Calculated properties

## melt-quenched amorphous InGaZnO4 (quench rate 270 K/ps), O atom (of those within 4 Å) whose 1s level changes most at an O vacancy (charge 0)
LAK with a full core hole on r²SCAN geometries results
remark: such values missed their lab check; a learned potential made the glass; some sites aren't minima in HSE06; some sites include a lasting rearrangement of the glass
O K-edge XAS onset energy averaged over 16 sites (at a cross section of 0.25 Mb, broadened by 1 eV, aligned to the experimental ZnO peak): 531.62 eV
oxygen K-edge X-ray absorption threshold, lowest of 16 sites, taken where the cross section reaches 0.25 Mb with 1 eV broadening and calibration against the measured peak of ZnO: 530.87 eV
O K-edge onset (σ = 0.25 Mb, 1 eV broadening, calibrated to expt. ZnO peak, max. of 16 sites): 532.34 eV
O K-edge onset std. dev. (1σ, 16 sites): 0.47 eV
16-site mean of the normalised first moment M1/M0 of the O K-edge XAS (528–548 eV integration window, 1 eV broadening, calibrated against the measured ZnO peak): 538.49 eV
O K-edge XANES centroid energy (min. of 16 sites, range 528–548 eV, broadening 1 eV, calibrated to the expt. ZnO peak): 538.13 eV